DFT results

a rearranged form of bare β-Si3N4(0001), after replacing 0.7 N per nm² by 3 Br each (1.50 nm² cell) was studied in r²SCAN+rVV10 (remark: a rebuilt layer, which a real surface needn't reach; from a provisional projection), where its mean Br-Si ICOHP (added Br bonded to 1 Si) equals -7.17 eV and its mean Br-Si bond order ICOBI (added Br bonded to 1 Si) equals 0.94.